| crystal | space group | method | remark | magnetic moment per atom [μB per atom] |
|---|---|---|---|---|
| MgAl4SiAs6 | P-421m | r²SCAN | - | 0.00 |
| Si2(CN2)N2 | Aea2 | r2SCAN+rVV10 | - | 0.00 |
| Ti4V2Ga2Ge4C3 | C2/c | r²SCAN | - | 0.00 |
| LaFe2P2 | I4/mmm | r²SCAN | - | 0.00 |
| Ca2RuNbO6 | P21/c | r²SCAN | - | 0.10 |
| ordered CuIn0.5Al0.5SeS | P1 | r²SCAN | - | 0.00 |
| Ta5B2C4 | Immm | r²SCAN | - | 0.00 |
| Li3CuS2 | P4_2/mcm | HSE06 | - | 0.00 |
| ZnBe2Te3 | Cc | r²SCAN | - | 0.00 |
| half-Heusler LiAlGe | - | r²SCAN | - | 0.00 |
| KMg3Sn2Sb3O15 | P-3 | r2SCAN+rVV10 | - | 0.00 |
| Al2Si2O7 | Fd-3m | r²SCAN | - | 0.00 |
| Ca2CrTc2O12 | C2/c | r²SCAN | - | 0.00 |
| PbFe6(SO4)4(OH)12 | R-3m | r2SCAN+U+rVV10 | the magnetic order is undecided | 0.00 |
| Y2Be2SiO7 | P2_1 | r²SCAN | - | 0.00 |
| Mg3BN3 | P4/mmm | r²SCAN | - | 0.00 |
| HfTi3Ge7TcF32 | Cm | r2SCAN+rVV10 | the magnetic order is undecided | 0.11 |
| CrB-type YSi | Cmcm | r²SCAN | - | 0.00 |
| CuZn36Se36 | P3m1 | r²SCAN | the magnetic order is undecided | 0.01 |
| BAs | P6_3mc | r²SCAN | - | 0.00 |
| W9PoO30 | P-1 | r2SCAN+U | - | 0.00 |
| NaCaScGeO5 | Cmme | r²SCAN | - | 0.00 |
| Co16Si15As | R3 | r²SCAN | - | 0.00 |
| TiVO4(OH) | P21/c | r2SCAN+U | - | 0.00 |